First-principles data

An ordered monolayer of the amine C18H39N (R-NH2 → RNH2*, R = octadecyl) on uncoated rutile-phase SnO₂(110) (3.11 molecules per nm², 2 per cell) was studied in rev-vdW-DF2 (remark: sensitive to the slab's thickness), where its N_gauche in the tails equals 0 per cell, its average number of bonds to the surface equals 1 per molecule and its average adsorbate–substrate bond length d(N–Sn) equals 2.30 Å.
An O atom (bonded to 3 Ga; 3.01 Å from the defect) at an O vacancy holding two H (charge +2; as one H on metal and a hydroxyl; the missing O was bonded to 2 In and 1 Ga; nearest metals Ga at 1.9 Å, In at 2.3 Å, In at 2.4 Å, In at 3.4 Å and Ga at 3.5 Å) in amorphous In-Ga oxide (In:Ga = 1:2) was studied in DFT-r2SCAN (remark: such values missed their lab check; a learned potential made the glass; includes a lasting rearrangement of the glass), where its nuclear quadrupole coupling constant C_Q of ¹⁷O equals 4.90 MHz and its asymmetry ηQ of the quadrupole coupling tensor equals 0.73.
Within r2SCAN+rVV10 on rev-vdW-DF2 geometries, an ordered monolayer of the amine C12H27N (R-NH2 → RNH2*, R = dodecyl) on bare θ-TaN(0001), ending in Ta (4.48 molecules per nm², 1 per cell) (remark: not checked against measurements) is found to have a bare-substrate work function of 5.25 eV.
The open step along [11-2] on the Ti-ended (111) surface of TiN in Fm-3m (unreconstructed, one layer high, from the vicinal (243) surface with terraces 8.9 Å wide, second lowest-energy edge termination in PBEsol at midway chemical potentials, whose least coordinated atom is Ti with 2 neighbours, stoichiometric, for the Ti atom with 4 neighbours within 2.53 Å) was studied in DFT-PBEsol, where its displacement Δz from the ideal bulk site along the outward normal of the vicinal surface equals -0.12 Å, its average relative bond-length change Δd/d_bulk equals -2.6 % and its centre of gravity of the occupied d states referenced to the Fermi energy equals -2.91 eV.